{"formula": "B3P2N", "sg": "Cmc21", "xc": "GFN1-xTB (tight binding)", "mean electron effective mass [electron masses]": 0.61}
{"formula": "β-PbO", "case": "Ag at the Pb position, 1 out of 16", "xc": "rVV10", "substitution energy [eV]": 3.0}